DFT-r2SCAN gives an H atom (neighbours Zn at 1.80 Å (which has 4 O), Zn at 1.88 Å (3 O), In at 2.06 Å (4 O); nearest O at 2.61 and 2.76 Å) at an O vacancy holding one H (charge +1; as H on metal; the missing O was bonded to 1 In and 3 Zn; nearest metals Zn at 1.9 Å, Zn at 2.0 Å, In at 2.0 Å, Zn at 2.8 Å and Zn at 3.3 Å) in InGaZnO₄ (amorphous) (remark: such values missed their lab check, which had only other elements; a learned potential made the glass; includes a lasting rearrangement of the glass) a quadrupole coupling C_Q of ²H of -0.034 MHz and a field-gradient asymmetry η of 0.33.